First-principles data

crystal & case & functional & remark & result \\
\hline
bare NiSi(010), in the setting Pnma, whose b is the shortest axis & C atom (bonded to H and 2 C; one of 4 alike) of intact adsorbed benzotriazole, coverage 0.89 per nm² & PBEsol ΔSCF on r2SCAN+rVV10 geometries & its lab check passed, but had no case like this; the thin slab distorts; the surface is metastable, as it has a lower form & C 1s core-level binding energy (CLBE, Fermi-level reference, aligned to one measured peak) 284.54 eV \\
(111)-oriented CoSi2 with a bare surface ending in the atomic planes Si, Co, Si & C atom (in C4F5; bonded to 2 C, and to Co of the surface) of reacted hexafluorobutadiene (split into C4F5 (on Co and Si) and F (on Si)), coverage 0.91 per nm² & r2SCAN ΔSCF on r2SCAN+rVV10 geometries & its lab check passed, but had no case like this; other products may be lower & C 1s core-level binding energy (CLBE, Fermi-level reference, aligned to one measured peak) 283.08 eV \\
gaseous (tert-butylimido)tris(diethylamido)niobium (Nb(NtBu)(NEt2)3) & C atom (bonded to N and 3 C), isolated molecule & HSE06 ΔSCF on r2SCAN+rVV10 geometries & its lab check passed, but lacked some of these elements & C 1s core ionization energy (vacuum-level reference, calibrated using one measured peak) 290.91 eV; C 1s XPS peak shift in binding energy, referenced to C with 4 bonded H neighbours in CH4 vapour 0.07 eV \\
gaseous trichloro(methyl)silane (SiMeCl3) & C atom (bonded to 3 H and Si), isolated molecule & PBEsol ΔSCF on r2SCAN+rVV10 geometries & - & C 1s core ionization energy (vacuum-level reference, calibrated using one measured peak) 290.93 eV; C 1s XPS peak shift in binding energy, referenced to C with 4 bonded H neighbours in CH4 vapour 0.09 eV \\
H-terminated Si(100)-(2×1) (one H per dimer atom) & C atom (in C5H9O2; bonded to H and 2 C) of reacted acetylacetone (enol) (turned into C5H9O2 (with H from the slab, on Si)), coverage 0.85 per nm² & PBEsol ΔSCF on r2SCAN+rVV10 geometries & other products may be lower & C 1s binding energy (referenced to the vacuum level of the adsorbate-free surface, calibrated to one measured line) 288.41 eV \\
amorphous Al2O3 with 7.2 OH groups/nm² & C atom (bonded to 3 H and C; 0.8 Å above the adsorbate-free surface's top heavy atom) of intact adsorbed acetylacetone (enol), coverage 0.90 per nm² & PBEsol ΔSCF on r2SCAN+rVV10 geometries & one small patch, and a learned potential made the glass; the surface is metastable, as it has a lower form & C 1s binding energy (referenced to the vacuum level of the adsorbate-free surface, calibrated to one measured line) 290.89 eV \\
pristine Ru(0001) & C atom (in C2H6N; bonded to 3 H and N; one of 2 alike) of the adsorbed product of the step SiMe3(NMe2) → SiMe3* + NMe2*, coverage 0.99 per nm² & PBEsol ΔSCF on r2SCAN+rVV10 geometries & its lab check passed, but had no case like this; the product may have lower forms & C 1s core-level binding energy (CLBE, Fermi-level reference, aligned to one measured peak) 285.04 eV \\
clean m-ZrO2(-111) & C atom (bonded to 3 H and C) of intact adsorbed EtSH, coverage 0.75 per nm² & PBEsol ΔSCF on r2SCAN+rVV10 geometries & its lab check passed, but had no case like this & C 1s binding energy (referenced to the vacuum level of the adsorbate-free surface, calibrated to one measured line) 290.12 eV \\
bare W(110) & C atom (in C6H17N3Si; bonded to 2 H and N, and to 3 W of the surface) of reacted SiH(NMe2)3 (split into C6H18N3Si (on W) and H (on W)), coverage 0.88 per nm² & r2SCAN ΔSCF on r2SCAN+rVV10 geometries & its lab check passed, but had no case like this; other products may be lower & C 1s core-level binding energy (CLBE, Fermi-level reference, aligned to one measured peak) 285.41 eV \\
p(2×1)-O/Mo(110) (0.5 ML, threefold hollow) & C atom (bonded to 3 H and S) of intact adsorbed MeSH, coverage 0.89 per nm² & RPBE ΔSCF on r2SCAN+rVV10 geometries & its lab check passed, but had no case like this; at best metastable, as a reacted form is lower & C 1s core-level binding energy (CLBE, Fermi-level reference, aligned to one measured peak) 285.20 eV \\
pristine Cu(111) & C atom (bonded to 2 H, C and Ga; one of 3 alike) of intact adsorbed GaEt3, coverage 1.14 per nm² & r2SCAN ΔSCF on r2SCAN+rVV10 geometries & its lab check passed, but had no case like this & C 1s core-level binding energy (CLBE, Fermi-level reference, aligned to one measured peak) 282.99 eV \\
gaseous N,N'-dimethylacetamidine (HMe-amd) & C atom (bonded to 3 H and N; the lower in binding energy of 2 such), isolated molecule & RPBE ΔSCF on r2SCAN+rVV10 geometries & - & C 1s core ionization energy (vacuum-level reference, calibrated using one measured peak) 290.78 eV; C 1s XPS peak shift in binding energy, referenced to C with 4 bonded H neighbours in CH4 vapour -0.06 eV \\
RuAl(110) (clean surface) & C atom (in C4O4W; bonded to O and W, and to Ru of the surface) of reacted W(CO)6 (split into C4O4W (on Al and Ru) and 2 × CO (on Ru)), coverage 1.00 per nm² & PBEsol ΔSCF on r2SCAN+rVV10 geometries & its lab check passed, but had no case like this; other products may be lower & C 1s core-level binding energy (CLBE, Fermi-level reference, aligned to one measured peak) 285.27 eV \\
pristine Ir(111) & C atom (in C2H5; bonded to 2 H and C, and to Ir of the surface; one of 2 alike) of the adsorbed product of the step ZnEt* → Zn* + Et* (earlier: ZnEt2 dissociates at its bond to Et), coverage 0.98 per nm² & r2SCAN ΔSCF on r2SCAN+rVV10 geometries & its lab check passed, but had no case like this; the product may have lower forms & C 1s core-level binding energy (CLBE, Fermi-level reference, aligned to one measured peak) 282.95 eV \\
a-Si3N4 with 4.3 NH2/nm² and 4.3 NH/nm² & C atom (bonded to 2 H, C and Al; one of 3 alike) of intact adsorbed AlEt3, coverage 0.86 per nm² & PBEsol ΔSCF on r2SCAN+rVV10 geometries & its lab check passed, but had no case like this; one small patch, and a learned potential made the glass; the surface is metastable, as it has a lower form & C 1s binding energy (referenced to the vacuum level of the adsorbate-free surface, calibrated to one measured line) 287.00 eV \\
NiAl(110) (clean surface) & C atom (bonded to H and C, and to Al and 2 Ni of the surface; one of 2 alike) of intact adsorbed C2H2, coverage 1.08 per nm² & PBEsol ΔSCF on r2SCAN+rVV10 geometries & its lab check passed, but had no case like this & C 1s core-level binding energy (CLBE, Fermi-level reference, aligned to one measured peak) 283.74 eV \\
dehydrated a-SiO2 surface carrying free OH groups (1.4 per nm²) alongside strained, exposed Si atoms & C atom (in C7H6O; bonded to H and 2 C; one of 5 alike) of reacted benzaldehyde (inserted into a surface Si-O bond), coverage 0.69 per nm² & PBEsol ΔSCF on r2SCAN+rVV10 geometries & its lab check passed, but had no case like this; one small patch, and a learned potential made the glass; the surface is metastable, as it has a lower form; other products may be lower & C 1s binding energy (referenced to the vacuum level of the adsorbate-free surface, calibrated to one measured line) 289.81 eV \\
gaseous chloromethane (CH3Cl) & C atom (bonded to 3 H and Cl), isolated molecule & RPBE ΔSCF on r2SCAN+rVV10 geometries & - & C 1s core ionization energy (vacuum-level reference, calibrated using one measured peak) 292.45 eV; C 1s XPS peak shift in binding energy, referenced to C with 4 bonded H neighbours in CH4 vapour 1.61 eV \\
clean m-HfO2(-111) & C atom (in C2H3O2; bonded to 3 H and C) of reacted acetic acid (split into C2H3O2 (on Hf) and H (on O)), coverage 0.76 per nm² & r2SCAN ΔSCF on r2SCAN+rVV10 geometries & its lab check passed, but had no case like this; other products may be lower & C 1s binding energy (referenced to the vacuum level of the adsorbate-free surface, calibrated to one measured line) 290.52 eV \\
bare TiN(100) & C atom (bonded to H and 2 C; one of 5 alike) of intact adsorbed aniline, coverage 0.86 per nm² & RPBE ΔSCF on r2SCAN+rVV10 geometries & its lab check passed, but had no case like this & C 1s core-level binding energy (CLBE, Fermi-level reference, aligned to one measured peak) 285.08 eV \\
amorphous Si2N2O with 1.7 NH2, 3.4 OH and 3.4 NH per nm² & C atom (in C5HF6O2, which has no bond to the surface; bonded to 3 F and C; one of 2 alike) of reacted hexafluoroacetylacetone (enol) (split into C5HF6O2 (with no bond to the surface) and H (on N)), coverage 0.85 per nm² & PBEsol ΔSCF on r2SCAN+rVV10 geometries & its lab check passed, but had no case like this; one small patch, and a learned potential made the glass; the surface is metastable, as it has a lower form; other products may be lower & C 1s binding energy (referenced to the vacuum level of the adsorbate-free surface, calibrated to one measured line) 296.33 eV \\
GaAs(110) (clean surface) & C atom (in CH3; bonded to 3 H, and to Ga of the surface) of reacted GaMe3 (split into C2H6Ga (on As) and CH3 (on Ga)), coverage 0.74 per nm² & r2SCAN ΔSCF on r2SCAN+rVV10 geometries & its lab check passed, but had no case like this; other products may be lower & C 1s binding energy (referenced to the vacuum level of the adsorbate-free surface, calibrated to one measured line) 288.03 eV \\
pristine Rh(111) & C atom (bonded to 3 F and C) of intact adsorbed CF3COOH, coverage 1.01 per nm² & RPBE ΔSCF on r2SCAN+rVV10 geometries & its lab check passed, but had no case like this & C 1s core-level binding energy (CLBE, Fermi-level reference, aligned to one measured peak) 290.83 eV \\
Si0.5Ge0.5(100)(2×1) surface with one hydrogen atom bonded to each end of every dimer & C atom (bonded to 3 H and N; one of 2 alike) of intact adsorbed 1,3-dimethylimidazol-2-ylidene, coverage 0.82 per nm² & PBEsol ΔSCF on r2SCAN+rVV10 geometries & one random arrangement of the alloy; at best metastable, as a reacted form is lower; a bond of the surface opens & C 1s binding energy (referenced to the vacuum level of the adsorbate-free surface, calibrated to one measured line) 291.50 eV \\
gaseous bis(ethylcyclopentadienyl)ruthenium (Ru(EtCp)2) & C atom (bonded to 3 C and Ru; one of 2 alike), isolated molecule & PBEsol ΔSCF on r2SCAN+rVV10 geometries & its lab check passed, but lacked some of these elements & C 1s core ionization energy (vacuum-level reference, calibrated using one measured peak) 290.12 eV; C 1s XPS peak shift in binding energy, referenced to C with 4 bonded H neighbours in CH4 vapour -0.72 eV \\
amorphous InGaZnO4 with 6.9 OH groups/nm² & C atom (in CH4GaO; bonded to 3 H and Ga) of the adsorbed product of the step O-GaMe2* + H2O → O-GaMe(OH)* + CH4 (earlier: GaMe3 binds at O-H and loses Me as CH4), coverage 0.86 per nm² & PBEsol ΔSCF on r2SCAN+rVV10 geometries & its lab check passed, but had no case like this; one small patch, and a learned potential made the glass; the surface is metastable, as it has a lower form; the product may have lower forms & C 1s binding energy (referenced to the vacuum level of the adsorbate-free surface, calibrated to one measured line) 289.48 eV \\
gaseous tris(isopropylcyclopentadienyl)lanthanum (La(iPrCp)3) & C atom (bonded to 3 C and La; one of 3 alike), isolated molecule & HSE06 ΔSCF on r2SCAN+rVV10 geometries & its lab check passed, but lacked some of these elements & C 1s core ionization energy (vacuum-level reference, calibrated using one measured peak) 289.45 eV; C 1s XPS peak shift in binding energy, referenced to C with 4 bonded H neighbours in CH4 vapour -1.39 eV \\
AlN(10-10) (clean surface) & C atom (bonded to 3 H and O) of intact adsorbed MeOH, coverage 1.08 per nm² & PBEsol ΔSCF on r2SCAN+rVV10 geometries & its lab check passed, but had no case like this; at best metastable, as a reacted form is lower & C 1s binding energy (referenced to the vacuum level of the adsorbate-free surface, calibrated to one measured line) 292.13 eV \\
Ge(100)-(2×1), with one H on each dimer atom & C atom (in C9H24HfN3; bonded to 2 H, N and C; one of 3 alike) of the adsorbed product of the step Ge-H* + Hf(NEtMe)4 → Ge-Hf(NEtMe)3* + HNEtMe, coverage 0.78 per nm² & r2SCAN ΔSCF on r2SCAN+rVV10 geometries & its lab check passed, but had no case like this; the product may have lower forms & C 1s binding energy (referenced to the vacuum level of the adsorbate-free surface, calibrated to one measured line) 290.62 eV \\
gaseous benzotriazole & C atom (bonded to H and 2 C; C-C 1.38 to 1.41 Å; the lower in binding energy of 2 such), isolated molecule & RPBE ΔSCF on r2SCAN+rVV10 geometries & - & C 1s core ionization energy (vacuum-level reference, calibrated using one measured peak) 290.37 eV; C 1s XPS peak shift in binding energy, referenced to C with 4 bonded H neighbours in CH4 vapour -0.47 eV \\
gaseous tetraethoxygermane (Ge(OEt)4) & C atom (bonded to 3 H and C; one of 4 alike), isolated molecule & PBEsol ΔSCF on r2SCAN+rVV10 geometries & - & C 1s core ionization energy (vacuum-level reference, calibrated using one measured peak) 290.44 eV; C 1s XPS peak shift in binding energy, referenced to C with 4 bonded H neighbours in CH4 vapour -0.40 eV \\
gaseous (2,4-dimethylpentadienyl)(ethylcyclopentadienyl)ruthenium (Ru(EtCp)(dmpd)) & C atom (bonded to 2 H, C and Ru; one of 2 alike), isolated molecule & PBEsol ΔSCF on r2SCAN+rVV10 geometries & its lab check passed, but lacked some of these elements & C 1s core ionization energy (vacuum-level reference, calibrated using one measured peak) 289.18 eV; C 1s XPS peak shift in binding energy, referenced to C with 4 bonded H neighbours in CH4 vapour -1.66 eV \\